Simulation summary

AgAl7 (No. 47), same cell size and shape as CuAl7
functional: LDA
density of states within about 0.2 eV of the Fermi level: 0.400 states/eV per atom

S3SnSr (No. 160)
functional: GLLB-SC
calculated band gap: 0.77 eV

IrMn6Pt (No. 187), (0001) biaxial strain, ε∥ = +1.5%, ε⊥ = 0
functional: LDA
remark: doubtful: it includes the strain energy of another functional's geometry
energy relative to the unstrained cell: 43.79 meV/atom

MgZnO2 (P3m1), -2.4% uniaxial strain along [11-20]
functional: PBE
lowest optical phonon at the zone centre (negative if imaginary): 126.3 cm⁻¹
mean electronic relative permittivity: 3.755

CHfPbSn (No. 156)
functional: MACE-MPA-0 (machine-learned potential)
formation energy: 0.66 eV/atom

La2OSe2 (No. 14), -0.8% (001) biaxial strain
functional: PBEsol
longest distance from La to its first shell of neighbours: 2.425 Å
strain normal to the (001) plane: 0.678 %

Mo2S3Se, sheet
functional: PBE
remark: doubtful
electron affinity: 4.26 eV

Cu3NbO4 (P-43m)
functional: PBEsol
density: 4.346 g/cm³
mean distance to the nearest neighbour: 1.987 Å
lattice constant a: 5.102 Å
mean distance from the O site to its 4 nearest neighbours: 2.071 Å

Fe3Te3Tl (No. 176), +1% [0001] uniaxial strain
functional: PBEsol
mean transverse strain: -0.290 %

Cd3SeTe2 (No. 186)
functional: PET-OMAD-S+D3(BJ) (machine-learned potential)
volume: 31.0 Å³/atom

Cd2Se4TeZn3 (No. 44), +3% (001) biaxial strain
functional: r2SCAN+D4
volume: 26.5 Å³/atom

Mg3S2Se (P-3m1), -1% biaxial strain in the (11-20) plane
functional: LDA
volume: 17.5 Å³/atom

ordered Ge0.75Si0.25 (No. 186), sheared by +1.5% between the [0001] and [1-100] axes
functional: PBEsol
remark: doubtful: the gap is so narrow that the bands may be crossed or inverted
calculated band gap: 0.14 eV

cadmium tin nitride (CdSnN2) (No. 160), same cell size and shape as ZnSnN2
functional: r²SCAN
calculated band gap: 0.00 eV

Hf3NiSi4 (No. 6), +2.25% (010) biaxial strain
functional: PBEsol
volume: 16.2 Å³/atom

sodium lanthanum titanate (NaLaTi2O6) (No. 121), P = 4 GPa
functional: MACE-MPA-0 (machine-learned potential)
volume: 11.5 Å³/atom